r2SCAN+U run on CsCoCl3·2H2O [Pcca, No. 54] finished: largest sphere-integrated spin magnetisation = 2.61 Bohr magnetons, energy of the lowest competing magnetic order relative to the lowest altermagnetic order = 0.0 meV per magnetic atom [lab value: ordered moment = 2.5 μB (for Co, neutron scattering)]
r2SCAN run on K3RuO4F [I4/mcm] finished: formation energy per atom = -1.8 eV atom⁻¹
r2SCAN run on Ba2CuAu6Ga [R-3m, No. 166] finished: shortest Au–Ga distance = 2.52 Å, shortest Cu–Au distance = 2.54 Å, shortest Ba–Au distance = 3.48 Å
r2SCAN run on La4NiRh [P21/m] finished: EFG Vzz (Ni) = 5.34 ×10²¹ V/m², EFG asymmetry (Ni) = 0.77, abs(CQ) for Ni = 20.9 MHz, Ni NQR frequency ν_NQR (highest line) = 11.4 MHz, EFG Vzz (Rh) = -11.1 ×10²¹ V/m², EFG asymmetry (Rh) = 0.51